DFT results

According to r²SCAN with HSE06 band edges, Ga on Ge's site in Ru2Ge3 (Pbcn) (site 8d at 0.17 0.07 0.59) has a (0/−) charge transition level above the VBM of 0.00 eV and a (0/−) charge transition level below the CBM of 0.87 eV.
According to DFT (r2SCAN), the (101) surface of BaMg2Ag4 (I4/mmm) (ending in half a plane of Ba over Mg) has an isotropic surface stress f (tensile positive) of 0.6 N/m.
According to r²SCAN+rVV10, Ag2In2SiSe6 (Cc, monoclinic) has a formation enthalpy of -0.5 eV atom⁻¹.
According to DFT (r2SCAN), a random alloy of Bi2O2Te0.25Se0.75 (I4/mmm) has a mixing energy of 5.1 meV atom⁻¹, an alloy interaction parameter of 0.137 eV per shared site, a crystal density of 9.42 g/cc and a volume expansion relative to Vegard's rule of 0.2 %.
At the r²SCAN+rVV10 with HSE06 band edges level, a S vacancy in Hg2CdS3 (Cc, monoclinic) (4a (0.37, 0.42, 0.12), allowed μi giving the lowest defect ΔHf) (remark: further charges may be stable) shows an energy of defect formation with the Fermi level at the gap centre of 0.64 eV.
According to hybrid DFT (HSE06), a B vacancy in BiB2O4F (P3_2, trigonal) (site at 0.02 0.4 0.45, multiplicity 3, Wyckoff letter a) has a (2+/+) charge transition level above the VBM of 1.24 eV, a (2+/+) charge transition level below the CBM of 4.71 eV, a (+/−) charge transition level above the VBM of 1.93 eV, a (+/−) charge transition level below the CBM of 4.02 eV, a (−/3−) charge transition level above the VBM of 2.20 eV and a (−/3−) charge transition level below the CBM of 3.76 eV.
At the r²SCAN with HSE06 band edges level, a Li vacancy in Li2CN2 (I4/mmm, tetragonal) (growth conditions most conducive to defect formation) (remark: further charges may be stable) shows a charge-state +1 formation energy (EF at the VB maximum) of 3.45 eV, a charge-state 0 formation energy (EF at the VB maximum) of 2.60 eV and a charge-state -1 formation energy (EF at the VB maximum) of 4.02 eV.
According to DFT (r2SCAN), a Rb2Ag(SCN)3(010) slab (P2_1/c, monoclinic) (terminated by Rb over N) has a surface energy σ of 0.2 J/m^2.